Within r²SCAN+rVV10, BaMnS2 (P4/nmm) is found to have a VB1–VB2 splitting in the spin channel of the VBM of 0.21 eV. Within r²SCAN+rVV10, TaBaSbS6 (P312) is found to have an absolute value of eQV_zz/h at the tantalum nucleus of 375 MHz, a highest Ta NQR frequency of 80.4 MHz, an EFG tensor eigenvalue V_zz for Sb of -1.60 ×10²¹ V/m², an asymmetry parameter of the electric field gradient at Sb of 0.00, an absolute value of eQV_zz/h at the antimony nucleus of 21.0 MHz and a highest Sb NQR frequency of 6.29 MHz. Zr2SiAs3 (P-4m2) was studied in r²SCAN, where its rigidity modulus equals 57.9 GPa, its modulus of elasticity equals 150 GPa, its Poisson's ratio σ equals 0.29, its volumetric mass density equals 6.49 g/cc, its bulk modulus equals 120 GPa and its universal elastic anisotropy index equals 1.6. Within r²SCAN, MgGa3Al2 (Cmmm) is found to have a bare Drude plasma energy of 10.46 eV, a lowest unscreened intraband plasma energy over electric-field directions of 10.10 eV, a lowest plasmon energy ħω_pl of 14.21 eV, a plasmonic quality factor −ε_1/ε_2 at 633 nm of 1.5, an α_s (opaque sample) of 11 % and a visible transmittance T_vis at a film thickness of 10 nm of 8 %. PtRh2La6N (R3) was studied in r²SCAN, where its La 5d electron count per atom (filled states) equals 1.9, its occupied La 5d band center relative to the Fermi level equals -2.13 eV, its La 4f electron count per atom (filled states) equals 0.2, its occupied La 4f band center relative to the Fermi level equals -2.23 eV, its Rh 4d electron count per atom (filled states) equals 8.3 and its occupied Rh 4d band center relative to the Fermi level equals -2.74 eV. Within r²SCAN+U, copper phosphate (P2_1/c) is found to have an EFG tensor eigenvalue V_zz for P of -2.52 ×10²¹ V/m² and an asymmetry parameter of the electric field gradient at P of 0.70. AgTe (C2/m) was studied in r²SCAN+rVV10, where its rigidity modulus equals 14.8 GPa, its modulus of elasticity equals 39.4 GPa, its Poisson's ratio σ equals 0.33, its volumetric mass density equals 7.69 g/cc, its bulk modulus equals 36.0 GPa and its universal elastic anisotropy index equals 4.0. When AgTe (empressite, Pnma) is measured, the density is 7.51 g/cm³ (natural massive mineral). Within r²SCAN, indium (Fmmm) is found to have a resistivity × MFP, worst axis of 8.51 ×10⁻¹⁶ Ω m². Zr3Ir2Zn (Pmma) was studied in r²SCAN, where its imaginary part of the interband dielectric function at 0.5 eV equals 39, its imaginary part of the interband dielectric function at 0.75 eV equals 32, its imaginary part of the interband dielectric function at 1 eV equals 33, its imaginary part of the interband dielectric function at 1.25 eV equals 35, its imaginary part of the interband dielectric function at 1.5 eV equals 35 and its imaginary part of the interband dielectric function at 2 eV equals 26. GaMgAs (C2) was studied in HSE06, where its computed E_g equals 0.52 eV. Pd3Rh2Ti4 (C2/m) was studied in r²SCAN, where its shortest Ti–Pd bond length equals 2.59 Å and its shortest Ti–Rh bond length equals 2.60 Å. Within r²SCAN, TiVWCr (F-43m) is found to have an avg. Bader charge (Ti) of 1.14 e, an avg. Bader charge (V) of 0.43 e, an avg. Bader charge (W) of -1.34 e and an avg. Bader charge (Cr) of -0.23 e. RhMg2Ca6 (Fm-3m) was studied in r²SCAN, where its reflectance at 450 nm equals 55 %, its reflectance at 550 nm equals 68 %, its reflectance at 633 nm equals 74 % and its reflectance at 650 nm equals 75 %. Ca3P (P2_1/m) was studied in r²SCAN+rVV10, where its shortest Ca–P bond length equals 2.87 Å. PdIrLaGe2 (P4/nmm) was studied in r²SCAN, where its resistivity × MFP, worst axis equals 32.9 ×10⁻¹⁶ Ω m². Within r²SCAN+rVV10, NaRbAsS3 (C2/m) is found to have an electron effective mass along an axis tilted 10 degrees from [101] of 0.47 m₀, an electron effective mass along b of 0.60 m₀ and an electron effective mass along an axis tilted 9 degrees from [10−1] of 3.3 m₀. Ta3VMn2 (P4/mmm) was studied in r²SCAN, where its elastic stiffness C11 equals 403 GPa, its elastic stiffness C12 equals 136 GPa, its elastic stiffness C13 equals 121 GPa, its elastic stiffness C33 equals 357 GPa, its elastic stiffness C44 equals 93.8 GPa and its elastic stiffness C66 equals 87.0 GPa. Within r²SCAN, ReEuSr2O6 (C2/m) is found to have a magnitude of the spin contribution to the europium magnetic moment in the presence of SOC of 6.24 Bohr magnetons, a magnitude of the spin contribution to the rhenium magnetic moment in the presence of SOC of 0.70 Bohr magnetons and a net μ_spin (SOC) of 7.92 μB per formula unit. Within r²SCAN, Pt8LaCaB2 (P6/mmm) is found to have a shortest Pt–B bond length of 2.20 Å, a closest Pt–Pt contact distance of 2.74 Å, a shortest La–Pt bond length of 3.14 Å and a shortest Ca–Pt bond length of 3.17 Å. Within r²SCAN+U, MgCoCm2O6 (P21/c) is found to have a total moment μ_tot of 0.00 μB per formula unit. Hf4PtGa (P4/mcc) was studied in r²SCAN, where its closest Ga–Ga contact distance equals 2.69 Å, its closest Pt–Pt contact distance equals 2.69 Å and its shortest Hf–Pt bond length equals 2.83 Å. Within r²SCAN, PtNi (R-3m) is found to have a Ni 3d electron count per atom (filled states) of 8.7, an occupied Ni 3d band center relative to the Fermi level of -2.22 eV, a Pt 5d electron count per atom (filled states) of 9.0 and an occupied Pt 5d band center relative to the Fermi level of -3.88 eV. KCd(NO2)3 (R3) was studied in r²SCAN, where its computed E_g equals 2.68 eV. Within r²SCAN, Ni7Th2 (R-3m) is found to have a magnetization of 0.061 T and a P(E_F) of -42 %.